Formula	System	Functional	Remark	Result
amorphous In-Ga-Zn oxide (In:Ga:Zn = 10:1:1)	12 non-hydroxyl O atoms (those within 4 Å of the defect) at interstitial H (charge +1; as a hydroxyl; nearest metals In at 2.5 Å, In at 2.7 Å, Zn at 2.7 Å, In at 2.9 Å and In at 3.1 Å)	r2SCAN	not checked against measurements; a learned potential made the glass; without the cell's charged background, about 0.2 eV higher per unit of positive charge	mean initial-state O 1s binding-energy shift (relative to the same atoms without the defect) 0.15 eV
InGaZnO₄ (amorphous, low density, 4.75 g/cm³)	13 O atoms (those within 4 Å of the defect) at an O vacancy holding one H (charge +1; as H on metal; the missing O was bonded to 2 In, 1 Ga and 1 Zn; nearest metals Ga at 2.0 Å, In at 2.0 Å, In at 2.5 Å, Zn at 2.8 Å and Zn at 3.5 Å)	r2SCAN	not checked against measurements; a learned potential made the glass; without the cell's charged background, about 0.2 eV higher per unit of positive charge	mean initial-state O 1s binding-energy shift (relative to the same atoms without the defect) 0.20 eV
amorphous mixed oxide of indium, gallium and zinc in the atomic proportions 3:1:1	14 non-hydroxyl O atoms (those within 4 Å of the defect) at interstitial H (charge +1; as a hydroxyl; nearest metals In at 2.6 Å, Zn at 2.7 Å, In at 2.7 Å, Ga at 2.7 Å and In at 2.8 Å)	r2SCAN	not checked against measurements; a learned potential made the glass; without the cell's charged background, about 0.2 eV higher per unit of positive charge	mean initial-state O 1s binding-energy shift (relative to the same atoms without the defect) 0.12 eV
amorphous mixed oxide of indium, gallium and zinc in the atomic proportions 1:4:1	13 O atoms (those within 4 Å of the defect) at an O vacancy (charge 0; the missing O was bonded to 1 In and 2 Ga; nearest metals Ga at 1.6 Å, Ga at 1.7 Å, In at 2.0 Å, Ga at 3.0 Å and Ga at 3.3 Å)	r2SCAN	not checked against measurements; a learned potential made the glass	mean initial-state O 1s binding-energy shift (relative to the same atoms without the defect) -0.01 eV
amorphous Ga-Zn oxide (Ga:Zn = 5:1)	14 non-hydroxyl O atoms (those within 4 Å of the defect) at interstitial H (charge -1; as a hydroxyl; nearest metals Ga at 2.3 Å, Zn at 2.8 Å, Ga at 3.0 Å, Ga at 3.1 Å and Ga at 3.1 Å)	r2SCAN	not checked against measurements; a learned potential made the glass; metals trap two of the electrons, and in HSE06 such forms are almost never as stable as charge +1; without the cell's charged background, about 0.2 eV higher per unit of positive charge	mean initial-state O 1s binding-energy shift (relative to the same atoms without the defect) -0.13 eV
amorphous In-Ga-O with In:Ga = 1:5	15 O atoms (those within 4 Å of the defect) at an O vacancy holding two H (charge 0; as two H on metals; the missing O was bonded to 3 Ga; nearest metals Ga at 2.0 Å, Ga at 2.0 Å, Ga at 2.5 Å, Ga at 3.2 Å and Ga at 3.6 Å)	r2SCAN	not checked against measurements; a learned potential made the glass	mean initial-state O 1s binding-energy shift (relative to the same atoms without the defect) -0.09 eV
amorphous In-Ga-O with In:Ga = 3:1	11 O atoms (those within 4 Å of the defect) at an O vacancy (charge 0; the missing O was bonded to 2 In and 2 Ga; nearest metals Ga at 1.8 Å, In at 1.9 Å, Ga at 2.2 Å, In at 2.7 Å and Ga at 3.3 Å)	r2SCAN	not checked against measurements; a learned potential made the glass; it may ionize in a larger cell	mean initial-state O 1s binding-energy shift (relative to the same atoms without the defect) -0.01 eV
amorphous Ta₂O₅ film with TiN(001) top and bottom electrodes and 5.2 × 10¹⁴ cm⁻² of extra oxygen	model's 22 O atoms bonded to one Ta and one Ti in the amorphous Ta2O5 in a stack	PBEsol on r²SCAN geometries	atoms' shifts narrowly missed their lab check; one small model of the interface; the shift's zero is unsure by a few tenths of an eV	mean initial-state O 1s binding-energy shift (relative to the mean line 3 to 5.5 Å from the metal in the amorphous Ta2O5) -0.04 eV; lowest initial-state O 1s binding-energy shift (relative to the mean line 3 to 5.5 Å from the metal in the amorphous Ta2O5) -0.22 eV; highest initial-state O 1s binding-energy shift (relative to the mean line 3 to 5.5 Å from the metal in the amorphous Ta2O5) 0.23 eV
amorphous In-Ga-Zn oxide (In:Ga:Zn = 2:2:1)	13 non-hydroxyl O atoms (those within 4 Å of the defect) at interstitial H (charge +1; as a hydroxyl; nearest metals Zn at 2.5 Å, Zn at 2.6 Å, Ga at 2.7 Å, In at 2.7 Å and In at 2.9 Å)	r2SCAN	not checked against measurements; a learned potential made the glass; without the cell's charged background, about 0.2 eV higher per unit of positive charge	mean initial-state O 1s binding-energy shift (relative to the same atoms without the defect) 0.13 eV
amorphous HfO2 on amorphous InGaZnO4	model's 5 O atoms bonded to two Ga and one In in the amorphous InGaZnO4 in a stack	PBEsol on HSE06 geometries	atoms' shifts narrowly missed their lab check; one small model of the interface	mean initial-state O 1s binding-energy shift (relative to the mean line inside the amorphous InGaZnO4) 0.07 eV; lowest initial-state O 1s binding-energy shift (relative to the mean line inside the amorphous InGaZnO4) -0.65 eV; highest initial-state O 1s binding-energy shift (relative to the mean line inside the amorphous InGaZnO4) 0.59 eV
amorphous In-Ga-Zn oxide (In:Ga:Zn = 2:1:1)	12 O atoms (those within 4 Å of the defect) at interstitial H (charge -1; as H on metal; nearest metals Zn at 1.6 Å, Ga at 1.8 Å, In at 3.0 Å, In at 3.2 Å and Zn at 3.3 Å)	r2SCAN	not checked against measurements; a learned potential made the glass; usually not the lowest form at this charge; without the cell's charged background, about 0.2 eV higher per unit of positive charge	mean initial-state O 1s binding-energy shift (relative to the same atoms without the defect) -0.18 eV
amorphous Ga-Zn-O with Ga:Zn = 1:1	10 O atoms (those within 4 Å of the defect) at an O vacancy (charge 0; the missing O was bonded to 2 Ga and 1 Zn; nearest metals Ga at 1.4 Å, Zn at 1.8 Å, Ga at 2.1 Å, Ga at 3.3 Å and Zn at 3.3 Å)	r2SCAN	not checked against measurements; a learned potential made the glass	mean initial-state O 1s binding-energy shift (relative to the same atoms without the defect) -0.15 eV